Simulation summary

compound, method, remark, rate per path of hopping on the terrace (100 °C) [s⁻¹], rate per path of hopping on the terrace (250 °C) [s⁻¹], rate per path of hopping on the terrace (400 °C) [s⁻¹]
a single Ag adatom at an A step (with a square microfacet) of Zr(0001), transition-state theory on PBEsol, "the same calculation in r2SCAN+rVV10 missed its lab check on barriers; only a scale, as the barrier is under 3 kT", 9e+10, 2e+11, 3e+11